Calculated properties

InGaZnO4 (amorphous), Ga atom (bonded to 4 O; 2.92 Å from the defect) at interstitial H (charge +1; as a hydroxyl; nearest metals Ga at 2.3 Å, Ga at 2.4 Å, Zn at 2.6 Å, Zn at 2.6 Å and Ga at 2.9 Å) / DFT-r2SCAN (remark: not checked against measurements; a learned potential made the glass; without the cell's charged background, about 0.2 eV higher per unit of positive charge; with the core hole its sign may differ) / initial-state Ga 1s binding-energy shift (relative to its element's mean in the defect-free film): 0.00 eV / initial-state Ga 1s binding-energy shift (relative to the same atom without the defect): 0.06 eV